Q: What does r2SCAN molecular dynamics give for a lattice Si atom given an initial recoil energy in SiGe (F-43m) (single 9.95 eV recoil event, 4 Ge nearest neighbours, 144-atom supercell at 0 K, initial velocity ~3° from [-1-1-1] and 68° from the vector to one of those neighbours, aimed to miss the Ge atom 4.1 Å ahead by 2.1 Å)?
A: The distance of the struck atom from its site (at 415.33 fs) is 4.69 Å.

Task: estimate the r2SCAN molecular dynamics result for a lattice O atom given an initial recoil energy in SiO2 (α-quartz form, 0 K, 180-atom system, one knock-on event transferring 35.7 eV in the [-0.37 -0.63 1 -0.83] direction to an atom with 2 bonded Si neighbours, aimed 23° away from one, initial line of flight missing the Si site 1.5 Å ahead by 0.6 Å).
Answer: distance of the struck atom from its site (at 313.09 fs) 2.17 Å

Q: What does r2SCAN molecular dynamics give for a recoiling O atom in Al2O3 (corundum structure, bonded to 4 Al, 190-atom cell at 0 K, kicked about 3° off the line of one of its bonds, towards that neighbour, 3° from pointing at a bonded neighbour, 120° from the c axis, on a line that passes 0.1 Å from the Al atom 1.9 Å ahead, one trajectory after a recoil of 42.8 eV)?
A: The distance of the struck atom from its site (at 2.48 fs) is 0.55 Å, the distance of the struck atom from its site (at 4 fs) is 0.83 Å, the distance of the struck atom from its site (at 5.79 fs) is 0.95 Å, the distance of the struck atom from its site (at 8.87 fs) is 0.81 Å, the distance of the struck atom from its site (at 12.83 fs) is 0.49 Å and the distance of the struck atom from its site (at 18.31 fs) is 0.23 Å.

Task: estimate the r2SCAN molecular dynamics result for a recoiling Mg atom in MgO (Fm-3m) (bonded to 6 O, 184-atom cell at 0 K, kicked about 3° off [211], 37° from pointing at a bonded neighbour, on a line that passes 1.1 Å from the O atom 3.5 Å ahead, one trajectory after a recoil of 56.3 eV).
Answer: distance of the struck atom from its site (at 3.19 fs) 0.67 Å, distance of the struck atom from its site (at 4.81 fs) 0.99 Å, distance of the struck atom from its site (at 7.05 fs) 1.42 Å, distance of the struck atom from its site (at 10.08 fs) 1.94 Å, distance of the struck atom from its site (at 15.51 fs) 2.70 Å and distance of the struck atom from its site (at 22.87 fs) 3.10 Å

Q: What does r2SCAN molecular dynamics give for a recoiling C atom in SiC (F-43m) (bonded to 4 Si, 184-atom cell at 0 K, kicked along [0.75 0.4 1], 54° from pointing at a bonded neighbour, on a line that passes 1.0 Å from the C atom 2.9 Å ahead, one trajectory after a recoil of 27.1 eV)?
A: The distance of the struck atom from its site (at 270.61 fs) is 5.63 Å.

Task: estimate the r2SCAN molecular dynamics result for a lattice N atom given an initial recoil energy in Si3N4 (single run in a 182-atom β-Si3N4 supercell at 0 K, 29.7 eV primary knock-on atom not on a threefold axis, with 3 Si nearest neighbours, launched along [-0.5 1 -0.5 -0.02], 62° from head-on with one of them, on a line missing the N atom 4.8 Å ahead by 0.0 Å).
Answer: distance of the struck atom from its site (at 293.65 fs) 2.48 Å

Task: estimate the r2SCAN molecular dynamics result for a recoiling Ge atom in Ge (Fd-3m) (bonded to 4 Ge, 144-atom cell at 0 K, kicked along [-0.04 -0.73 1], 35° from pointing at a bonded neighbour, on a line that passes 0.6 Å from the Ge atom 4.0 Å ahead, one trajectory after a recoil of 51.4 eV).
Answer: distance of the struck atom from its site (at 669.55 fs) 3.48 Å, distance of the struck atom from its site (at 999.03 fs) 4.89 Å and distance of the struck atom from its site (at 1494.67 fs) 4.41 Å

Task: estimate the r2SCAN molecular dynamics result for a recoiling Si atom in Si (Fd-3m) (bonded to 4 Si, 144-atom cell at 0 K, kicked along [-1 -0.32 -0.49], 54° from pointing at a bonded neighbour, on a line that passes 0.6 Å from the Si atom 4.5 Å ahead, one trajectory after a recoil of 15.7 eV).
Answer: distance of the struck atom from its site (at 38.01 fs) 2.95 Å, distance of the struck atom from its site (at 56.5 fs) 3.34 Å and distance of the struck atom from its site (at 83.99 fs) 3.78 Å

Task: estimate the r2SCAN molecular dynamics result for a recoiling N atom in AlN (P63mc) (wurtzite structure, bonded to 4 Al, 192-atom cell at 0 K, kicked along [-0.37 1 -0.63 0.32], 20° from pointing at a bonded neighbour, on a line that passes 0.7 Å from the Al atom 1.8 Å ahead, one trajectory after a recoil of 39.1 eV).
Answer: distance of the struck atom from its site (at 2.42 fs) 0.55 Å, distance of the struck atom from its site (at 3.41 fs) 0.75 Å, distance of the struck atom from its site (at 5.59 fs) 1.06 Å, distance of the struck atom from its site (at 7.84 fs) 1.24 Å, distance of the struck atom from its site (at 11.87 fs) 1.57 Å and distance of the struck atom from its site (at 17.14 fs) 2.05 Å

Q: What does r2SCAN molecular dynamics give for a lattice C atom given an initial recoil energy in C (Fd-3m) (single 32.6 eV recoil event, 4 C nearest neighbours, 184-atom supercell at 0 K, initial velocity ~3° from [-1-1-1] and 69° from the vector to one of those neighbours, aimed to miss the C atom 4.6 Å ahead by 0.2 Å)?
A: The distance of the struck atom from its site (at 2.46 fs) is 0.55 Å, the distance of the struck atom from its site (at 3.47 fs) is 0.76 Å, the distance of the struck atom from its site (at 5.06 fs) is 1.06 Å, the distance of the struck atom from its site (at 7.44 fs) is 1.44 Å, the distance of the struck atom from its site (at 11.22 fs) is 1.87 Å and the distance of the struck atom from its site (at 16.89 fs) is 2.27 Å.

Q: What does r2SCAN molecular dynamics give for a lattice O atom given an initial recoil energy in Si2N2O (sinoite lattice with c < b < a, 2-fold Si-coordinated site, cell size 200 atoms, temperature 0 K, [0.31 -1 -0.4] knock-on, 80° off the vector to a bonded neighbour, N atom 4.1 Å ahead with a lateral offset of 0.8 Å, one simulation with 13.1 eV transferred to the struck atom)?
A: The distance of the struck atom from its site (at 2.68 fs) is 0.33 Å, the distance of the struck atom from its site (at 4.48 fs) is 0.55 Å, the distance of the struck atom from its site (at 6.31 fs) is 0.76 Å, the distance of the struck atom from its site (at 8.21 fs) is 0.96 Å, the distance of the struck atom from its site (at 12.38 fs) is 1.34 Å and the distance of the struck atom from its site (at 18.82 fs) is 1.79 Å.

Task: estimate the r2SCAN molecular dynamics result for a lattice As atom given an initial recoil energy in GaAs (F-43m) (single 13.1 eV recoil event, 4 Ga nearest neighbours, 144-atom supercell at 0 K, initial velocity ~3° from [100] and 52° from the vector to one of those neighbours, aimed to miss the Ga atom 4.3 Å ahead by 1.9 Å).
Answer: distance of the struck atom from its site (at 6.91 fs) 0.40 Å, distance of the struck atom from its site (at 8.92 fs) 0.51 Å, distance of the struck atom from its site (at 13.07 fs) 0.73 Å, distance of the struck atom from its site (at 19.82 fs) 1.06 Å, distance of the struck atom from its site (at 27.38 fs) 1.39 Å and distance of the struck atom from its site (at 41.83 fs) 1.95 Å